At the r²SCAN level, CsKAu2S4 (space group P4/mnc) shows a net spin moment of 0.0 Bohr magnetons per atom.
At the PBEsol level, LaHgGa (space group P63/mmc) shows a net spin moment of 0.0 Bohr magnetons per atom.
According to r²SCAN+rVV10, TlMnCl3 (space group Pnma) has a net spin moment of 0.0 Bohr magnetons per atom.
According to HSE06, Li2BaPbF6 (space group Fm-3m) has a net spin moment of 0.0 Bohr magnetons per atom.
At the r²SCAN level, RbBiClF6 (space group Pm) shows a net spin moment of 0.0 Bohr magnetons per atom.
At the r²SCAN+rVV10 level, Na2MgSiS4 (space group I-4) shows a net spin moment of 0.0 Bohr magnetons per atom.
At the r²SCAN+rVV10 level, Rb2PdP2 (space group Cmcm) shows a net spin moment of 0.0 Bohr magnetons per atom.
According to r²SCAN+D4, AuPClF3 (space group P21/m) has a net spin moment of 0.0 Bohr magnetons per atom.
According to r²SCAN+U, K2AgFeF6 (space group Fm-3m) has a net spin moment of 0.0 Bohr magnetons per atom.
At the r²SCAN level, W9O25Cl4 (space group P-1) shows a net spin moment of 0.0 Bohr magnetons per atom.
At the r²SCAN level, YMgRh4Bi2 (space group P4/mmm) shows a net spin moment of 0.0 Bohr magnetons per atom.
At the r²SCAN+rVV10 level, K2Ag2SnS4 (space group Fddd) shows a net spin moment of 0.0 Bohr magnetons per atom.